Computed values

[r2SCAN with HSE06 band edges] rhombohedral LiNbO3 (R3c), As(i), using elemental reference phases for the atomic chemical potentials (remark: a lower state may be missing; an unsure finite-size correction; the guest may have taken a host atom's site; not checked against measurements): formation energy for E_F in the middle of the band gap = -0.57 eV, equilibrium charge state for a mid-gap Fermi level = 5 e
[rev-vdW-DF2 with HSE06 band edges] beta-Ga2O3 (C2/m), interstitial Pd, with the pure elements as reservoirs (remark: a lower state may be missing; not checked against measurements): formation energy for E_F in the middle of the band gap = 3.72 eV, equilibrium charge state for a mid-gap Fermi level = 2 e